weberite-type Ag₂Te₂O₇, r2SCAN structure, axes a < c < b; r2SCAN+SOC + Boltzmann transport with a constant mean free path (remark: the same calculation in r2SCAN missed its lab check; its Fermi surface is small, so slight doping could change this greatly; it has a gap, or nearly one, in some functional, so may be no metal; so anisotropic that a polycrystal's value can lie far from the mean); weak-field ordinary Hall coefficient at 295 K with the magnetic field along the a axis -68.0 ×10⁻¹⁰ m³/C; normal Hall coefficient at 295 K (low field along b, negative for n-type conduction) -99.8 ×10⁻¹⁰ m³/C; ordinary weak-field Hall coefficient at 295 K with the field along the c axis (negative for electron-like carriers) -170 ×10⁻¹⁰ m³/C; orientationally averaged weak-field ordinary Hall coefficient at 295 K -112 ×10⁻¹⁰ m³/C